Calculated properties

Q: What does HSE06 hybrid DFT give for Ca substituting for Ba (site 1 of 2) in Ba4La3YTe8 in R-3m (1 in 8)?
A: The density of states N(E) averaged over approximately E_F ± 0.4 eV is 0.414 states/eV per atom.